Computed values

wurtzite ZnO [P6_3mc], N_i, charge 0, spin 1/2, about Cs symmetry, nucleus: Zn with 4 O at 1.93 to 1.97 Å, 2.69 Å from the atom with the most spin, mean of 2 alike by PBEsol on HSE06 geometries => quadrupole coupling constant of ⁶⁷Zn 26.6 MHz, Voronoi atomic spin population ρ 0.019 electrons